Computed values

formula  functional  remark  C-H bond length in the transition state (breaking bond) [angstrom]  H···O distance in the TS geometry (bond making) [angstrom]  ν_imag of the transition state (magnitude, slab frozen) [cm⁻¹]  net atomic Bader charges summed over the adsorbate in the transition state [e]  zero-point energy correction to the forward activation energy [eV]
CH₃C(O)CHC(CH₂)O* + O* → CH₂C(O)CHC(CH₂)O* + OH* step on the (0001) surface of Ru  rev-vdW-DF2  the barrier may be too low, as DFT didn't follow the whole path  1.56  1.12  506  -1.64  -0.10